Calculated properties

crystal  space group  case  experimental value  theory  remark  result
SrTe2F10  C2/c, no. 15  conduction electrons  -  r2SCAN with spin–orbit coupling  -  Seebeck coefficient at 600 K and a carrier concentration of 1e+18 cm⁻³ -674 μV K⁻¹; Seebeck coefficient at 600 K and a carrier concentration of 1e+19 cm⁻³ -476 μV K⁻¹; Seebeck coefficient at 600 K and a carrier concentration of 1e+20 cm⁻³ -279 μV K⁻¹; Seebeck coefficient at 600 K and a carrier concentration of 1e+21 cm⁻³ -95 μV K⁻¹
atacamite Cu2O3H3Cl  -  -  -  r²SCAN  -  constant-volume specific heat (Cv, 298 K) 0.657 J g⁻¹ K⁻¹
Mn5Sr5O13  P4/m, no. 83  -  -  r2SCAN+U  -  Mn–O nearest-neighbor distance 1.87 Å; Sr–O nearest-neighbor distance 2.58 Å
MgCa3Si2O8  P21/c, no. 14  -  refractive index = 1.712 (merwinite, at 589 nm), size of the birefringence = 0.01 (merwinite, at 589 nm)  r²SCAN  -  high-frequency relative permittivity 3.04; phonon contribution to the static permittivity 12.8; optical refractive index 1.74; linear birefringence 0.024; sub-bandgap reflectance 0.073; electronic polarizability volume 15.8 Å³ per formula unit
CuMg2Ca2P3  P63/mmc, no. 194  -  -  HSE06 with spin–orbit coupling  -  intrinsic charge-carrier density (ni, 600 K) 9.9e+14 cm⁻³; intrinsic charge-carrier density (ni, 900 K) 7.7e+16 cm⁻³
SrPdTeO6  P312  -  -  r²SCAN  -  position of the strongest Raman peak 587 cm^-1; percent of the area under the Raman spectrum due to the strongest band 42; differential Raman cross section per unit volume of the strongest line 1000 ×10⁻⁹ per cm per sr; summed Raman efficiency ΣS_i (all peaks) 2400 ×10⁻⁹ per cm per sr; average electronic dielectric constant 4.46
ZnCdSeS  R3m, no. 160  -  -  HSE06 with spin–orbit coupling  -  σa/τ (undoped, 900 K) 0.00042 ×10¹⁸ per Ω m s; intrinsic electrical conductivity in the c direction divided by the relaxation time at 900 K 0.00033 ×10¹⁸ per Ω m s
Au2ZnF8  P21/c, no. 14  hole carriers  -  r2SCAN with spin–orbit coupling  The holes are so heavy that they may hop rather than move in bands, which the calculation assumes  Seebeck coefficient at 300 K and a carrier concentration of 1e+18 cm⁻³ 803 μV K⁻¹; Seebeck coefficient at 300 K and a carrier concentration of 1e+19 cm⁻³ 604 μV K⁻¹; Seebeck coefficient at 300 K and a carrier concentration of 1e+20 cm⁻³ 406 μV K⁻¹; Seebeck coefficient at 300 K and a carrier concentration of 1e+21 cm⁻³ 208 μV K⁻¹
TiFe2Ca3O8  P21, no. 4  -  -  r2SCAN+U and HSE06  signs depend on the cell's orientation  e14 coefficient 0.01 C/m2; e16 coefficient -0.22 C/m2; e21 coefficient 0.50 C/m2; e22 coefficient -0.35 C/m2; e23 coefficient 0.24 C/m2; e25 coefficient 0.00 C/m2
VYS3  Pnma, no. 62  -  -  r²SCAN  -  per-axis rms displacement of Y atoms from equilibrium at 0 K 0.042 Å; per-axis rms displacement of V atoms from equilibrium at 0 K 0.044 Å; per-axis rms displacement of S atoms from equilibrium at 0 K 0.050 Å
HgGa4P4Se  R3m  -  -  r2SCAN with spin–orbit coupling  The undoped crystal's own electrons and holes change the coefficient by 10 μV/K or more up to 10¹⁸ per cm³ at 900 K, and the second set's often at heavier doping and lower temperature too. Those values hang on the gap, and on giving electrons and holes the same relaxation time. r2SCAN usually makes a gap too narrow. HSE06 gives these bands a gap of 1.53 eV  intrinsic Seebeck coefficient at 600 K -757 μV K⁻¹; intrinsic Seebeck coefficient at 900 K -558 μV K⁻¹
HoNiSb  F-43m  -  -  r²SCAN  signs depend on the cell's orientation  r41 Pockels coefficient 2.18 pm/V
CrLaAsO  P4/nmm, no. 129  -  -  r²SCAN  -  mean phonon frequency ⟨ω⟩ for La atoms 133 cm^-1; mean phonon frequency ⟨ω⟩ for Cr atoms 181 cm^-1; mean phonon frequency ⟨ω⟩ for As atoms 147 cm^-1; mean phonon frequency ⟨ω⟩ for O atoms 368 cm^-1
InPd2Zr2Sb  I-42d, no. 122  -  -  r²SCAN  -  hole polaron coupling constant (Froehlich alpha) 0.220; hole-polaron binding energy Eb 5.7 meV; hole polaron effective mass 1.1 m_e; average energy of the polar longitudinal-optic modes 26 meV
InSbSe  Pm, no. 6  conduction electrons  -  HSE06 with spin–orbit coupling  -  Seebeck coefficient at 900 K and a carrier concentration of 1e+18 cm⁻³ -546 μV K⁻¹; Seebeck coefficient at 900 K and a carrier concentration of 1e+19 cm⁻³ -352 μV K⁻¹; Seebeck coefficient at 900 K and a carrier concentration of 1e+20 cm⁻³ -191 μV K⁻¹; Seebeck coefficient at 900 K and a carrier concentration of 1e+21 cm⁻³ -98 μV K⁻¹
Nb3Sb2Te5  I-43m, no. 217  -  -  r²SCAN  -  static relative permittivity 24.2